Calculated properties

Q: What does HSE06 give for a near-interfacial V_O defect (neighbor substitution: 2 Hf → 2 Al) in the all-amorphous HfO2/In2O3 heterostructure (0.0 Å into the amorphous HfO2 from interface 1) (remark: one site in one model; a lower structure may be missing; a hybrid's energy for a metal is a doubtful reference; not checked against measurements)?
A: The passivation reaction energy (negative if exothermic) exchanging atoms with fcc Al and hcp Hf (Fermi level at mid-gap of amorphous In2O3) is 6.37 eV.